{"formula": "IrMgTh", "sg": "P-62m, No. 189", "xc": "r2SCAN", "formation enthalpy [eV/atom]": -0.74}
{"formula": "CuGaS4Zn2", "sg": "I-42m, No. 121", "xc": "r2SCAN", "formation enthalpy [eV/atom]": -0.84}
{"formula": "Lu4ReTe2", "sg": "P4/mmm, No. 123", "xc": "r2SCAN+rVV10", "formation enthalpy [eV/atom]": -0.37}
{"formula": "Cu2NaNbS4", "sg": "Ama2, No. 40", "xc": "r2SCAN+rVV10", "formation enthalpy [eV/atom]": -0.86}
{"formula": "KTiF5", "sg": "P4/m", "xc": "r2SCAN", "formation enthalpy [eV/atom]": -3.56}
{"formula": "LiLuO2", "sg": "I41/amd, No. 141", "xc": "r2SCAN", "formation enthalpy [eV/atom]": -3.17}
{"formula": "As2Cu2Na", "sg": "I4/mmm, No. 139", "xc": "r2SCAN+rVV10", "formation enthalpy [eV/atom]": -0.26}
{"formula": "Ag2Br3ClZn", "sg": "Pmn21, No. 31", "xc": "r2SCAN+rVV10", "formation enthalpy [eV/atom]": -0.73}